Simulation summary

Within PBE0, MgSiO3 ilmenite is found to have a theoretical band gap of 8.94 eV. Experiment gives MgSiO3 (enstatite, Pbca) a band gap of 8.8 eV (300 K, normal-incidence specular reflectance).